Simulation summary

Formula	System	Method	Remark	Result
clean (100)-oriented TiN surface	bis(1-dimethylamino-2-propoxo)copper adsorbed on a full inhibitor layer of aniline (bound by aniline → C6H6N* + ½ H2; 4.5 per nm²), cell footprint 1.78 nm², gas pressure set to 10 Pa	transition-state theory on optB88-vdW//r²SCAN+rVV10	not checked against measurements; its electronic state is in doubt; with estimated vibrations	log10 of the equilibrium fractional coverage of the molecular (non-dissociated) precursor state at 250 °C, ignoring its reactions -6.8
OH-terminated amorphous HfO2 (6.7 OH nm⁻²)	reaction [C8H17S]* + Hf(NMe2)4 → NMe2* + [C8H17S]Hf(NMe2)3 (Hf(NMe2)4 = tetrakis(dimethylamido)hafnium) at a full inhibitor layer of 1-octanethiol (bound by OctSH + OH* → C8H17S* + H2O; 4.2 per nm²), less one molecule per cell,, 1.19 nm² supercell	ωB97M-V//r²SCAN+rVV10	not checked against measurements; from a constrained structure, not a true saddle; one patch of a glass that a learned potential made; the products lie above the transition state	ETS relative to the separated reactants -0.55 eV
clean W(110) surface	MoF6 adsorbed on a full inhibitor layer of aniline (bound by aniline → C6H6N* + ½ H2; 2.7 per nm²), 1.48 nm² supercell	r²SCAN+rVV10	not checked against measurements	non-dissociative adsorption energy (negative if bound) -2.54 eV
bare Ru(0001)	reaction Rh(acac)3 → C15H20O6Rh* + H* (by C-H scission; Rh(acac)3 = tris(acetylacetonato)rhodium) at a full inhibitor layer of aniline (bound by aniline → C6H6N* + ½ H2; 1.9 per nm²), 1.57 nm² cell	r²SCAN+rVV10	not checked against measurements	ETS relative to the separated reactants -0.44 eV; barrier height measured from the adsorbed state 0.59 eV; increase in TS energy caused by the inhibitor, relative to the uninhibited surface, each at its best site 3.00 eV; E(adsorbed products) − E(separated reactants) -1.20 eV
methylated amorphous SiO2 (a model of SiOCH), with 2.8 Si-CH3 and 1.4 OH per nm², carrying the product of Mo(CO)6 → Mo(CO)5* + CO	reaction Mo(CO)5* + H2 → Mo(CO)4(H2)* + CO, cell footprint 1.45 nm², gas pressure set to 10 Pa	transition-state theory on HSE06-D3(BJ)//r²SCAN+rVV10	not checked against measurements; one patch of a glass that a learned potential made; the ligand could probably leave far faster unaided; the slab may have a lower form	decadic logarithm of the rate coefficient in s⁻¹ for reaction out of the adsorbed state at 250 °C 1.3
clean Cu(111) surface	reaction [C3H2N2]H* + HfCl4 → [C3H2N2]HfCl3* + HCl at a full inhibitor layer of imidazole (bound by imidazole → C3H3N2* + ½ H2; 6.1 per nm²), less one molecule per cell,, 1.48 nm² supercell	r²SCAN+rVV10	not checked against measurements	ETS relative to the separated reactants 0.79 eV; barrier height measured from the adsorbed state 1.66 eV; reaction energy to the fully separated products, referenced to the separated reactants 1.01 eV